{"compound": "ZrSiO4 with an amorphous structure", "system": "reaction Si-O + H2 → Si-H + H-O of one molecule with one Si-O bond, product structure from scission of a representative 1.64 Å bond in a 120° Si–O–Si bridge, target Si originally bound to 4 O, departing O to 2 Si", "method": "r2SCAN+rVV10", "remark": "a learned potential made the glass; other bonds change too", "internuclear distance r between the attacked silicon and the leaving oxygen [Å]": 2.94, "separation between the Si under attack and the incoming molecule's attacking H [Å]": 1.46, "H–H separation between the attacking and transferring atoms of the molecule [Å]": 2.75, "distance between the leaving O and the transferred H [Å]": 0.96}
{"compound": "TiSi2O6 with an amorphous structure", "system": "reaction Si-O + H2O → Si-OH + H-O of one molecule with one Si-O bond, at one 1.61 Å bond picked for a low transition state, with the attacked Si bonded to 4 O, and the leaving O to 1 Si and 2 Ti at angles of 111° and 138° to the bond, with the molecule beside it, before it reacts", "method": "r2SCAN+rVV10", "remark": "a learned potential made the glass; other bonds change too", "internuclear distance r between the attacked silicon and the leaving oxygen [Å]": 1.63, "distance between the attacked Si and the O of the molecule [Å]": 3.47, "O(molecule)–H(transferred) distance [Å]": 0.98, "distance between the leaving O and the transferred H [Å]": 4.57}
{"compound": "HfSiO4 with an amorphous structure", "system": "reaction Si-O + CH3OH → Si-OCH3 + H-O of one molecule with one Si-O bond, in the reaction product of one representative 1.63 Å bond between the attacked Si, bound to 4 O, and the leaving O, bridging 1 Si and 1 Hf at 137°", "method": "r2SCAN+rVV10", "remark": "a learned potential made the glass; other bonds change too; the attacked bond doesn't fully break", "internuclear distance r between the attacked silicon and the leaving oxygen [Å]": 1.76, "distance between the attacked Si and the O of the molecule [Å]": 1.92, "O(molecule)–H(transferred) distance [Å]": 2.80, "distance between the leaving O and the transferred H [Å]": 1.01}
{"compound": "BSG oxide with a 4:15 B-to-Si atomic ratio (simulation cell Si30B8O72)", "system": "reaction Si-O + H2 → Si-H + H-O of one molecule with one Si-O bond, product structure from scission of a representative 1.63 Å bond in a 126° Si–O–Si bridge, target Si originally bound to 4 O, departing O to 2 Si", "method": "r2SCAN+rVV10", "remark": "the glass is a bond-switching model", "internuclear distance r between the attacked silicon and the leaving oxygen [Å]": 3.27, "separation between the Si under attack and the incoming molecule's attacking H [Å]": 1.44, "H–H separation between the attacking and transferring atoms of the molecule [Å]": 2.96, "distance between the leaving O and the transferred H [Å]": 0.97}
{"compound": "borophosphosilicate glass (Si28B6P4O75, B:P:Si = 3:2:14)", "system": "reaction Si-O + H2S → Si-SH + H-O of one molecule with one Si-O bond, initial state with the molecule next to one 1.62 Å bond chosen for a low-lying TS, where the attacked Si has 4 O neighbors and the leaving O has 2 Si, at 144° to that bond", "method": "r2SCAN+rVV10", "remark": "the glass is a bond-switching model", "internuclear distance r between the attacked silicon and the leaving oxygen [Å]": 1.62, "distance between the attacked Si and the S of the molecule [Å]": 3.92, "S(molecule)–H(transferred) distance [Å]": 1.34, "distance between the leaving O and the transferred H [Å]": 3.49}
{"compound": "low-density a-SiO2", "system": "reaction Si-O + NH3 → Si-NH2 + H-O of one molecule with one Si-O bond, product structure from scission of a representative 1.61 Å bond in a 146° Si–O–Si bridge, target Si originally bound to 4 O, departing O to 2 Si", "method": "r2SCAN+rVV10", "remark": "the glass is a bond-switching model", "internuclear distance r between the attacked silicon and the leaving oxygen [Å]": 2.76, "distance between the attacked Si and the N of the molecule [Å]": 1.69, "N(molecule)–H(transferred) distance [Å]": 3.35, "distance between the leaving O and the transferred H [Å]": 0.97}
{"compound": "H-free a-SiO_xC_y with 9 at.% C (cell composition Si42C10O64)", "system": "reaction Si-O + HBr → Si-Br + H-O of one molecule with one Si-O bond, in the pre-reaction complex at one 1.65 Å bond selected for its low-energy transition state, attacked Si coordinated to 3 O and 1 C, leaving O to 2 Si at 92° to that bond", "method": "r2SCAN+rVV10", "remark": "the glass is a bond-switching model", "internuclear distance r between the attacked silicon and the leaving oxygen [Å]": 1.67, "distance between the attacked Si and the Br of the molecule [Å]": 4.28, "Br(molecule)–H(transferred) distance [Å]": 1.47, "distance between the leaving O and the transferred H [Å]": 1.63}